Relaxed structures from a DFT study of the reaction SiH2Cl2(g) + Cl* → H* + SiHCl3(g) (exchange with a surface group; the two bonds swap partners) at a surface Sn atom next to Ge on Cl-covered Ge(001)-2×1

They can include metastable forms and reference structures, such as a clean host or a free molecule. Learned potentials proposed many of the starting structures, and made any amorphous part.

A slab (Cl18Ge111H34SiSn), relaxed in r2SCAN+rVV10 with the first 64 atoms held:
165
Lattice="16.001 0 0 0 16.001 0 0 0 27.5" pbc="T T F"
H 2 0.829 6
H 6 0.829 6
H 10.001 0.829 6
H 14.001 0.829 6
H 2 3.171 6
H 6 3.171 6
H 10.001 3.171 6
H 14.001 3.171 6
H 2 4.829 6
H 6 4.829 6
H 10.001 4.829 6
H 14.001 4.829 6
H 2 7.171 6
H 6 7.171 6
H 10.001 7.171 6
H 14.001 7.171 6
H 2 8.83 6
H 6 8.83 6
H 10.001 8.83 6
H 14.001 8.83 6
H 2 11.172 6
H 6 11.172 6
H 10.001 11.172 6
H 14.001 11.172 6
H 2 12.83 6
H 6 12.83 6
H 10.001 12.83 6
H 14.001 12.83 6
H 2 15.172 6
H 6 15.172 6
H 10.001 15.172 6
H 14.001 15.172 6
Ge 2 2 7
Ge 6 2 7
Ge 10.001 2 7
Ge 14.001 2 7
Ge 2 6 7
Ge 6 6 7
Ge 10.001 6 7
Ge 14.001 6 7
Ge 2 10.001 7
Ge 6 10.001 7
Ge 10.001 10.001 7
Ge 14.001 10.001 7
Ge 2 14.001 7
Ge 6 14.001 7
Ge 10.001 14.001 7
Ge 14.001 14.001 7
Ge 0 2 8.414
Ge 4 2 8.414
Ge 8.001 2 8.414
Ge 12.001 2 8.414
Ge 0 6 8.414
Ge 4 6 8.414
Ge 8.001 6 8.414
Ge 12.001 6 8.414
Ge 0 10.001 8.414
Ge 4 10.001 8.414
Ge 8.001 10.001 8.414
Ge 12.001 10.001 8.414
Ge 0 14.001 8.414
Ge 4 14.001 8.414
Ge 8.001 14.001 8.414
Ge 12.001 14.001 8.414
Ge 4.027 0 9.822
Ge 7.973 0.001 9.822
Ge 12.031 0 9.821
Ge 15.976 0 9.822
Ge 4.024 3.999 9.821
Ge 7.976 4 9.823
Ge 12.028 4 9.824
Ge 15.975 4 9.821
Ge 4.027 8.001 9.826
Ge 7.97 8.001 9.822
Ge 12.025 8.001 9.827
Ge 15.974 8.001 9.823
Ge 4.025 12.002 9.822
Ge 7.977 12.001 9.824
Ge 12.027 12 9.825
Ge 15.975 12.002 9.821
Ge 2.001 0 11.161
Ge 10.004 0.002 11.155
Ge 1.998 4.002 11.162
Ge 10.002 4.005 11.165
Ge 1.998 8.001 11.164
Ge 9.994 8.002 11.163
Ge 1.998 12 11.162
Ge 10.002 11.995 11.168
Ge 5.999 0 11.307
Ge 14.004 0.001 11.307
Ge 5.998 3.994 11.301
Ge 14.004 3.998 11.306
Ge 6.002 8.001 11.315
Ge 14.002 8.001 11.311
Ge 5.999 12.006 11.302
Ge 14.004 12.002 11.307
Ge 2.001 2 12.536
Ge 10.004 1.999 12.536
Ge 1.994 6.001 12.542
Ge 9.988 6.007 12.543
Ge 1.995 10.001 12.542
Ge 2.001 14.001 12.537
Ge 10.002 14.004 12.532
Ge 9.99 9.993 12.551
Ge 5.998 1.998 12.764
Ge 14.005 2 12.764
Ge 5.994 5.988 12.757
Ge 14.005 5.996 12.762
Ge 5.995 10.013 12.76
Ge 14.005 10.004 12.765
Ge 5.999 14.003 12.765
Ge 14.006 14.002 12.763
Ge 0.091 2 14.08
Ge 3.911 2 14.081
Ge 8.089 1.978 14.074
Ge 11.917 1.999 14.079
Ge 8.071 5.943 14.075
Ge 0.085 6 14.093
Ge 3.912 5.995 14.076
Ge 11.912 5.998 14.063
Ge 0.086 9.999 14.093
Ge 3.912 10.006 14.076
Ge 11.914 9.999 14.074
Ge 8.072 10.057 14.085
Ge 0.091 14 14.081
Ge 3.911 14 14.081
Ge 8.09 14.024 14.074
Ge 11.916 14.006 14.072
Ge 0.741 -0.001 15.335
Ge 3.262 0 15.336
Ge 8.747 0.001 15.337
Ge 11.267 0.001 15.336
Ge 0.739 3.998 15.341
Ge 3.261 4 15.339
Ge 8.743 3.962 15.321
Ge 11.261 4.002 15.327
Ge 0.759 8 15.342
Ge 3.271 8.001 15.32
Ge 0.74 12.002 15.341
Ge 3.263 12.001 15.34
Ge 8.744 12.041 15.325
Ge 11.265 12.007 15.323
Ge 11.424 7.994 15.391
Sn 8.71 7.994 15.571
Cl 12.677 7.977 17.149
Cl 8.022 4.019 17.347
Cl 12.014 12.031 17.346
Cl 0.002 -0.001 17.354
Cl 4.001 0 17.355
Cl 12.007 0.004 17.355
Cl 4.007 4.003 17.355
Cl 11.975 4.042 17.356
Cl 15.994 3.994 17.358
Cl 0.177 8.002 17.411
Cl 3.956 8.005 17.355
Cl -0.001 12.005 17.36
Cl 4.01 12 17.355
Cl 8.026 11.985 17.352
Cl 8.005 15.999 17.355
Cl 7.573 7.957 17.601
H 10.158 9.513 18.017
Si 10.435 9.304 19.451
H 11.756 9.819 19.846
Cl 10.362 7.305 19.862
Cl 8.999 10.283 20.517
